Computed values

Compound & Symmetry & System & Theory & Remark & Result \\
\hline
ordered PtSe$_{1.6}$Te$_{0.4}$ & P3m1 & chlorine dopant on a selenium site (Cl$_{\mathrm{Se}}$) (site 2 of 8), 1 in 32 & r²SCAN+D3(BJ) & - & lattice constant a 3.802 Å; lattice constant c 25.75 Å; mean distance from the doped site to its 3 nearest neighbours 2.593 Å; change in volume per atom 0.444 % \\
beta-molybdenum diboride & - & magnesium dopant on a molybdenum site (Mg$_{\mathrm{Mo}}$), 1 in 8 & GGA-PBEsol & - & substitution energy 1.80 eV \\
rubidium calcium zinc sulfide (Rb$_{2}$CaZn$_{2}$S$_{4}$) & C2/m & - & LDA & doubtful & hole mass (harmonic mean over directions) 0.852 m_e \\
ordered Hf$_{0.5}$Zr$_{0.5}$TaGe & I4mm & neutral zirconium-on-tantalum antisite defect (Zr$_{\mathrm{Ta}}$), 30-atom cell & GGA-PBEsol & - & density of states within about 0.4 eV of the Fermi level 0.524 states/eV per atom \\
rubidium lanthanum selenide (RbLaSe$_{2}$) & R$\bar{3}$m & (11$\bar{2}$0) facet, 8.8 Å film & optB88-vdW & - & calculated smallest direct gap 2.257 eV \\
Ti-Zn-Bi compound Ti$_{6}$ZnBi & Pm$\bar{3}$ & indium dopant on a bismuth site (In$_{\mathrm{Bi}}$), 1 in 4 & AM05 & - & density of states within about 0.4 eV of the Fermi level 1.404 states/eV per atom \\
Ti-In compound TiIn$_{2}$ & Cmmm & (100) facet, 8.5 Å film & LDA & - & calculated band gap 0.00 eV \\
potassium lithium arsenide (KLi$_{2}$As) & R$\bar{3}$m & - & HSE & - & calculated band gap 1.06 eV \\